With r2SCAN, we obtain for a (001)-oriented surface of Au11Mn3 (space group C2/m) a surface energy of 1.19 J/m².

Calculations on Nd3GaO6 (space group Cmc21) with Boltzmann equation in the hybrid HSE06 yield a share of the lattice thermal conductivity that is tunnelling between modes at 300 K by the Boltzmann equation in HSE06 of 9.18 %, a ratio of the best direction's lattice thermal conductivity to the worst's at 300 K by the Boltzmann equation in HSE06 of 1.65, a lattice thermal conductivity in its worst direction at 300 K by the Boltzmann equation in HSE06 of 3.05 W/(m K), a mean width of the phonons, as a share of their frequency, at 300 K by the Boltzmann equation in HSE06 of 2.29 % and a mean lattice thermal conductivity in HSE06 at 300 K of 3.94 W/(m K).